Simulation summary

volume diffusion of Au in fcc Cu; PBEsol (remark: the same calculation in r2SCAN missed its lab check); energy of Au in the substitutional position above its ground-state configuration there: 0.00 eV; energy of the Au_Cu–V_Cu pair relative to the most stable Au state there: 1.10 eV